Computed values

* La2Lu2Ge2O in I4/mmm: HSE06 E_form -1.53 eV atom⁻¹
* Au5Ag5Pt2 in Pmmm, no. 47, 1/1 superlattice: PBEsol E_form -0.03 eV atom⁻¹
* Ta2SiGe3 in Amm2, no. 38: SCAN (remark: doubtful: it includes the strain energy of another functional's geometry) E_form -0.24 eV atom⁻¹
* BaSrCu2Ge4 in C2/m, 2 + 2 superlattice: PET-MAD-S 1.6 (machine-learned potential) E_form -0.46 eV atom⁻¹